formula, theory, remark, result
film of HfO2 (101) (P42/nmc) on monolayer HfS2, r2SCAN+rVV10, this method missed its lab check, out-of-plane static dielectric constant of the film material (bulk value) 66.3; bulk ε_∞ of the film material along the surface normal 4.78
BaAl2O4 (0001) (P6322)/LiTa3O8 (010) (C2/c) heterojunction, r2SCAN+rVV10 with HSE06 band edges, -, ΔE_v (BaAl2O4 relative to LiTa3O8) 0.87 eV; ΔE_c (BaAl2O4 relative to LiTa3O8) 1.60 eV
MgGa2O4 (001)–Ni (111) interface, r2SCAN+rVV10, -, interlayer distance at the interface 2.12 Å
amorphous P0.6Hf0.4O1.67N0.42 on GaN, dielectric-dependent PBE0, a learned potential made the glass, theoretical energy gap of the insulator 7.020 eV
Pm-3m PrCd(111) on P63/mmc Ti2AlN(0001), r2SCAN+rVV10, -, work of separation per unit area 2.78 J/m^2; d_min (film–substrate) 2.76 Å; work function difference (PrCd minus Ti2AlN) -1.08 eV
Cr/BAs (001) Schottky junction, r2SCAN with HSE06 band edges, this method failed a lab check: a barrier's change between two contacts on one III–V crystal; this method failed a lab check: a barrier's change between two nitrides or other such compounds on Si or Ge, electron Schottky barrier 0.92 eV; hole Schottky barrier 0.84 eV
Gd/AlAs (110) Schottky junction, r2SCAN with HSE06 band edges, this method failed a lab check: a barrier's change between two contacts on one III–V crystal; this method failed a lab check: a barrier's change between two nitrides or other such compounds on Si or Ge; 4f levels left out, electron Schottky barrier 0.70 eV; hole Schottky barrier 1.30 eV
crystalline TiZrN2 on amorphous HfO2 with 2 O/nm² between them, DFT (r2SCAN), a learned potential made the glass, metal work function after separation from the dielectric 4.689 eV; work of separation W_sep without relaxation 3.889 J/m^2
brookite-type TiO2 (110)–In (101) interface, r2SCAN+rVV10, -, interlayer distance at the interface 2.20 Å
Sc3Pt on amorphous HfO2, r2SCAN with HSE06 band edges, a learned potential made the glass; doubtful, hole Schottky barrier 4.543 eV
Ir (110) contact to monolayer h-BN, r2SCAN+rVV10 with HSE06 band edges, -, electron Schottky barrier 2.333 eV; hole Schottky barrier 3.288 eV
NaCl (110)–Sn (100) interface, r2SCAN+rVV10 with HSE06 band edges, -, electron Schottky barrier 3.13 eV